DFT results

| Crystal | Symmetry | Case | Method | Remark | Result | experiment |
|---|---|---|---|---|---|---|
| Cd2ZnSeTe2 | Imm2 | +2.25% shear strain between [010] and [001] | PBE | - | calculated direct gap E$_{g}$,dir 0.525 eV | - |
| zinc-blende InSb | F-43m | -1% uniaxial strain along [110] | WC | - | E$_{strain}$ 0.741 meV per atom; longitudinal stress in uniaxial tension (+) or compression (−) -0.548 GPa | - |
| dhcp Pd | - | (0001)-plane biaxial strain: +1% | PBE | without LO-TO splitting | highest-frequency Γ mode without LO–TO splitting 211 1/cm | - |
| CdHgSTe | P3m1, No. 156 | +1.5% strain applied along the [11-20] axis | PBEsol | - | average lateral strain -0.544 % | - |
| GaInSSe | - | 2D form, isotropic in-plane strain of +1% | PET-OMAD-S+D3(BJ) (machine-learned potential) | - | E$_{strain}$ 1.583 meV per atom; avg. in-plane σ$_{2D}$ (tension > 0) 0.812 N/m | - |
| CuAu-ordered InGaP2 | P-4m2 | - | PW91 | - | calculated band gap 0.72 eV | InGaP2 (phase not stated): band gap = 1.86 eV (lattice-matched to GaAs; varies with ordering) |
| Sr3Hf2SnO9 | P-3m1 | +1.6% biaxial strain in the (0001) plane | PBEsol | - | calculated direct gap E$_{g}$,dir 4.271 eV | - |
| RhRu$_{11}$ | Amm2, No. 38 | (010)-plane biaxial strain: -2.4% | PET-OMat-S (machine-learned potential) | - | cell volume per atom 13.4 Å3/atom | - |